DFT results

DFT-PBEsol gives the In_Ga defect in Ga₄Pd₈Y (C2/m, No. 12) (1 out of 8) (remark: doubtful: it relaxed to a cell whose proportions differ from the given one's by over 8%) a density of states within about 0.4 eV of the Fermi level of 0.412 states/eV per atom.

vdW-DF-cx predicts that AuAgPt₈ (P2/m, No. 10) has a density of states within about 0.4 eV of the Fermi level of 1.242 states/eV per atom.

r2SCAN+SOC predicts that the Va_Ba⁰ defect in SnCuBa (P6₃/mmc, No. 194) (supercell size: 24 atoms) has a density of states within about 0.4 eV of the Fermi level of 0.762 states/eV per atom.

DFT-PBEsol predicts that the Va_Ti⁰ defect in MoTiBa₂O₆ (Fm3̄m, No. 225) (supercell size: 40 atoms) (remark: doubtful) has a density of states within about 0.4 eV of the Fermi level of 0.217 states/eV per atom.

DFT (LDA) predicts that N substituting for O (next to 2 Sc and 2 Y) in YSc2O4 (Cmcm) (1 in 24) has a density of states within about 0.4 eV of the Fermi level of 0.181 states/eV per atom.

r2SCAN-L gives Au₃Mg₂Ca₃ (P6₃/mcm, No. 193) a density of states within about 0.4 eV of the Fermi level of 0.544 states/eV per atom.

hybrid DFT (HSE06) predicts that La4AgAuSi4 (Cm) has a density of states within about 0.4 eV of the Fermi level of 0.498 states/eV per atom.

hybrid DFT (HSE06) predicts that the Va_O⁰ defect (site 1 of 3) in TaZrSr₂O₆ (P1̄, No. 2) (supercell size: 30 atoms) has a density of states within about 0.4 eV of the Fermi level of 0.222 states/eV per atom.

hybrid DFT (HSE06) gives A15 W a density of states within about 0.4 eV of the Fermi level of 0.289 states/eV per atom.

DFT-PBEsol predicts that a neutral Ir-on-Ca antisite in Ca2Ir3ZnGa4 (P-4m2) (30-atom cell) has a density of states within about 0.4 eV of the Fermi level of 0.460 states/eV per atom.

OFR2 predicts that Ga substituting for In in Pt4Pd5In4 (P-1) (1 in 8) has a density of states within about 0.4 eV of the Fermi level of 0.433 states/eV per atom.

DFT-PBEsol predicts that BiSn₅Sb₄ (Fmmm, No. 69) has a density of states within about 0.4 eV of the Fermi level of 0.506 states/eV per atom.

TM predicts that the Cd_Zn defect (site 2 of 3) in GaZn₅Ca₆ (C2/m, No. 12) (1 out of 15) has a density of states within about 0.4 eV of the Fermi level of 0.613 states/eV per atom.

DFT (r2SCAN) gives the Ta_Th defect in Fe₁₇Th₂H₃ (R3̄m, No. 166) (1 out of 4) a density of states within about 0.4 eV of the Fermi level of 0.602 states/eV per atom, a spin polarisation near the Fermi level of -39.67 %, a net spin moment of the cell of 77.21 μB and a largest spin moment on one atom of 2.699 μB.

HISS predicts that Si substituting for B (next to 3 As and 1 P) in In3B3P5As (P3m1) (1 in 9) has a density of states within about 0.4 eV of the Fermi level of 0.055 states/eV per atom.

hybrid DFT (HSE06) predicts that ordered Mg₀.₅Zn₁.₅Ga (Immm, No. 71) has a density of states within about 0.4 eV of the Fermi level of 0.244 states/eV per atom.